| compound | space group | system | method | remark | result |
|---|---|---|---|---|---|
| Sr7Ca3 | C2/m | Sc substituting for Sr (site 3 of 4), 14.3% Sc | r²SCAN-L | - | DOS within ~0.4 eV of E_F 1.486 states/eV per atom |
| Y3Au2Ge4 | C2/m | - | LDA | - | calculated E_g 0.0 eV |
| NdFe2Si2 | I4/mmm | (101) surface, 3.7 Å film | PBEsol | - | magnetization M 1.1 Bohr magnetons per atom |
| Zr2Ti3C2N3 | No. 12 | - | r2SCAN | - | a-axis length 10.43 Å; unit-cell edge length b 3.142 Å; lattice parameter c 7.684 Å; lattice parameter β (conventional cell) 119.9 ° |
| ordered K2Mg0.5Cd0.5Sn(11-20) surface | No. 187 | film thickness 7.8 Å | r²SCAN+rVV10 | doubtful: the gap is so narrow that the bands may be crossed or inverted | calculated smallest direct gap 0.063 eV |
| HfIn2O5(001) surface | No. 63 | film thickness 16.1 Å | r²SCAN+D3(BJ) | - | IP 6.3 eV |
| Cu3Ni3S8 | No. 166 | gold-for-copper substitution (6-fold site), 1/6 substitution | HSE06 | - | DOS within ~0.4 eV of E_F 0.476 states/eV per atom |
| ZnCuF5 | No. 15 | oxygen-for-fluorine substitution (site 1 of 3), 1/20 substitution | r2SCAN | not the ground state; doubtful: the cell isn't fully relaxed | net spin magnetic moment per cell 9 μB; largest atomic spin magnetic moment 1.229 μB |